Simulation summary

- YPd in Cmcm, r2SCAN structure, axes a < c < b: PBEsol ballistic-limit conductance per cross-sectional area, current crossing the (001) plane 0.738 ×10¹⁵ S/m², ballistic-limit conductance per cross-sectional area, current crossing the (100) plane 0.557 ×10¹⁵ S/m², ballistic-limit conductance per cross-sectional area, current crossing the (010) plane 0.413 ×10¹⁵ S/m², ballistic-limit conductance per cross-sectional area, current crossing the (110) plane 0.563 ×10¹⁵ S/m², ballistic-limit conductance per cross-sectional area, current crossing the (101) plane 0.684 ×10¹⁵ S/m², ballistic-limit conductance per cross-sectional area, current crossing the (011) plane 0.695 ×10¹⁵ S/m²
- O-site N dopant in amorphous InGaZnO (In/Ga/Zn = 2/2/1), at an O site originally bonded to Ga at 1.83 Å, Zn at 1.99 Å, In at 2.18 Å, Fermi level at the conduction band minimum, against ½N2 and ½O2: r2SCAN (remark: a learned potential made the glass; not checked against measurements, and a related check on crystals missed; a single hole may be bound too weakly; one site in one model) defect formation energy E^f[X^q] for q = 0 4.76 eV
- OH-terminated amorphous Al<sub>2</sub>O<sub>3</sub> (7.2 OH nm⁻²), diethylzinc adsorbed, 1.11 nm² cell: HSE06-D3(BJ)//r²SCAN+rVV10 (remark: not checked against measurements; one patch of a glass that a learned potential made; the slab has a lower form) E<sub>ads</sub> of the molecule (negative = bound) -1.15 eV
- N adsorbed on clean Ru(0001), coverage 5.3 nm⁻², 0.76 nm² cell: r²SCAN+rVV10 (remark: from a provisional projection) initial-state average ICOHP of the back bonds to Ru left unbroken, for surface Ru that gains 1 added N neighbours -1.57 eV, bond-averaged ICOHP for intact back bonds from surface Ru with 1 added N to neighboring Ru, after modification -1.38 eV
- TiN in No. 225, F interstitial migration, under 1 bar of F2, as if the solution stayed dilute and no compound formed: r²SCAN+rVV10 + harmonic transition-state theory on rescaled r²SCAN geometries and vibrations (remark: not checked against measurements) log₁₀ of the permeability Φ (atoms m⁻¹ s⁻¹) at 100 °C -29.4, log₁₀ of the permeability Φ (atoms m⁻¹ s⁻¹) at 400 °C -8.2, log₁₀ of the permeability Φ (atoms m⁻¹ s⁻¹) at 800 °C 1.7
- Si<sub>2</sub>H<sub>6</sub>(ads) on TiSi<sub>2</sub>(111) (C54 phase, Si-terminated, precovered with CH<sub>3</sub>CH(CH<sub>3</sub>)O at 4.4 × 10¹⁴ cm⁻²), 1.36 nm² cell: optB88-vdW//rev-vdW-DF2 (remark: the same calculation in rev-vdW-DF2 missed its lab check on clean surfaces; the surface itself rearranges; the layer rearranges into a lower form than its reference; an adsorbed state may be short-lived; the search may have missed a lower arrangement of the layer) adsorption energy, with more negative values meaning stronger binding -0.35 eV
- clean NiAl(110) slab, surface Al atom (bonded to 6 Ni and 4 Al, and to O of the adsorbate; 0.1 Å above the adsorbate-free surface's top heavy atom; one of 2 alike) beside intact adsorbed CF3COOH, coverage 1.08 per nm²: r²SCAN ΔSCF on r²SCAN+rVV10 geometries (remark: its lab check passed, but had no case like this) Al 2p3/2 BE shift from the substrate signal 0.26 eV, initial-state term of ΔE<sub>B</sub>(Al 2p3/2) relative to the substrate line 0.22 eV, Al 2p3/2 final-state shift vs. the substrate line 0.04 eV
- Si on W's site in free-standing monolayer 2H-WS2: r²SCAN+rVV10 (remark: not checked against measurements) formation energy when neutral (from diamond-structure Si and bcc W) 4.16 eV